DFT results

compound, system, method, remark, initial-state contribution to the Ga 1s binding energy shift from the average over Ga atoms in the defect-free film [eV], initial-state ΔBE(Ga 1s) vs. the same atom without the defect [eV]
non-crystalline Ga-Zn oxide of metal composition Ga:Zn = 2:1, "Ga atom (bonded to 5 O; 3.46 Å from the defect) at an O vacancy holding two H (charge 0; as two H on metals; the missing O was bonded to 2 Ga and 2 Zn; nearest metals Zn at 1.7 Å, Ga at 2.0 Å, Ga at 2.2 Å, Zn at 2.4 Å and Zn at 3.5 Å)", r2SCAN, not checked against measurements; a learned potential made the glass; with the core hole its sign may differ, -0.27, 0.07
non-crystalline In-Ga oxide of metal composition In:Ga = 1:2, "Ga atom (bonded to 4 O; 3.53 Å from the defect) at an O vacancy with one H 3.4 Å away (charge +1; as H on metal; the missing O was bonded to 1 In and 3 Ga; the metals nearest to the vacant site are Ga at 1.8 Å, Ga at 2.0 Å, Ga at 2.2 Å, In at 2.7 Å and Ga at 3.3 Å)", r2SCAN, "not checked against measurements; a learned potential made the glass; without the cell's charged background, about 0.2 eV higher per unit of positive charge; with the core hole its sign may differ", 0.19, 0.04